Sc₅HfIn₆ (Immm) by r2SCAN => density of states at the Fermi level 0.52 per eV per atom
orthorhombic LaScO3 (Pnma) by r2SCAN => splitting of the top two valence bands 0.00 eV
Ti₃WGa₂ (P4/mmm) by r2SCAN => interband ε_2 averaged over 800–2500 nm 31
KNiIrCl6 (P312) by r2SCAN+U+rVV10 => energy above the convex hull 22 meV atom⁻¹, mass per unit volume 3.69 g/cm³, E_form (SOC) -1.143 eV atom⁻¹
LaAl₁₂O₁₉ (P6₃mc) by r2SCAN => La 5d partial density of states at the Fermi level per eV per La atom 0.54, La 4f partial density of states at the Fermi level per eV per La atom 1.68, Al 3p partial density of states at the Fermi level per eV per Al atom 0.023, O 2p partial density of states at the Fermi level per eV per O atom 0.013
Ac₃Ni₂ScO₉ (P-3m1) by r2SCAN+U => heat of formation -2.9 eV atom⁻¹
USiSe (I4/mmm) by r2SCAN => ω_p 3.21 eV, v_F,rms 3.64 ×10⁵ m/s, ρ_0λ product 27.8 ×10⁻¹⁶ Ω m², minimum plasma frequency 0.89 eV, plasma frequency along the direction where it is highest 3.88 eV, best-axis ρλ 19.5 ×10⁻¹⁶ Ω m²
BaWN₃ (P1) by r2SCAN => conduction-band effective mass 1.20 m_e
Y₃Sc₂In₃ (Immm) by r2SCAN => average Bader volume of Y 19.2 Å^3, average Bader volume of Sc 17.9 Å^3, average Bader volume of In 36.7 Å^3
La₂AgAu₂ (P4/mbm) by r2SCAN => N(E_F) with SOC 0.78 per eV per atom
MgZnHfO₄ (Imma) by r2SCAN => band-gap shift per unit pressure 26.8 meV/GPa, calculated band gap volume deformation potential -4.14 eV, calculated slope of the minimum direct gap vs. ln(V/V_0) -4.14 eV, bulk modulus −V(∂P/∂V) 154 GPa
KLaCdO₃ (P2₁/m) by HSE06 => calculated minimum direct energy gap 3.87 eV, calculated band gap with SOC 3.72 eV
BaSr (P-6m2) by r2SCAN => ε″ (interband, 0.5 eV) 28, ε″ (interband, 0.75 eV) 24, ε″ (interband, 1 eV) 22, ε″ (interband, 1.25 eV) 15, ε″ (interband, 1.5 eV) 13, ε″ (interband, 2 eV) 13
LiBiP₂O₇ (P2₁) by r2SCAN shifted to the HSE06 gap => E_onset (direct absorption, α = 1/μm) 5.90 eV, calculated onset–gap separation (E_onset − E_gap) 0.11 eV, E_onset (direct absorption, α = 10/μm) 5.97 eV, α_dir(589 nm) 0.00 per μm, ideal solar conversion efficiency of a 0.5 micron thick PV cell without phonon-assisted absorption 0.0 %
KVCl₅ (Imm2) by r2SCAN+U+rVV10 => conduction-band effective mass 13.00 m_e
Cs2AgScI6 (Fm-3m) by r2SCAN+rVV10 => volume per atom 40 Å^3/atom
Mn(SO₄)₂ (R3) by r2SCAN+U => mean-field ordering temperature 75 K, Curie-Weiss temperature θ_CW 56 K
C₅H₅N₃O (P2₁/c) by r2SCAN+rVV10 => hole effective mass along b 5.2 m_e, hole mass 6° off [101] 13 m_e
Y6SiP2S3 (C2/m) by r2SCAN => ω_p 4.26 eV, v_F,rms 7.91 ×10⁵ m/s, ρ_0λ product 22.0 ×10⁻¹⁶ Ω m², minimum plasma frequency 4.09 eV, plasma frequency along the direction where it is highest 4.36 eV, best-axis ρλ 20.6 ×10⁻¹⁶ Ω m²
YSc₂Ir₉ (R-3m) by r2SCAN => shortest Ir–Ir distance 2.59 angstrom, NN Sc–Ir separation 2.97 angstrom, NN Y–Ir separation 3.01 angstrom
Tl₂InPaTe₄ (P2/m) by HSE06 => size of the largest magnetic moment inside any protactinium atomic sphere 0.88 Bohr magnetons
La₃ZnIn₂ (P4/mmm) by r2SCAN => bare Drude plasma energy 3.21 eV, lowest plasmon frequency 11.65 eV, −ε_1/ε_2 at 633 nm 0.06, solar-weighted absorptance of an optically thick sample 40 %, VLT (10 nm film) 19 %, hyperbolic window width 0.00 eV
Cu3O2(SeO4) (Cmcm) by r2SCAN+U => volume per atom 13 Å^3/atom
CaAgAs (P-62m) by r2SCAN => absorption cross section per unit volume of a small sphere in water from 400 to 700 nm 6.7 μm²/μm³, absorption cross section per unit volume of a small sphere in water from 700 to 1350 nm 1.9 μm²/μm³